Calculated properties

1. Cu<sub>3</sub>InSb (space group P-6m2, #187): WC density of states within about 0.2 eV of the Fermi level 0.397 states/eV per atom
2. Co<sub>3</sub>Ag<sub>3</sub>O<sub>4</sub> (space group R-3m, #166): r2SCAN (remark: not the ground state) net moment 0.80 μB per atom